| formula | symmetry | theory | net magnetic moment μ [μB per atom] |
|---|---|---|---|
| MnCuZn<sub>6</sub> | P4/mmm, #123 | r2SCAN | 0.43 |
| Sr<sub>3</sub>Zn<sub>4</sub>Ge<sub>4</sub> | Immm, #71 | r2SCAN | 0.00 |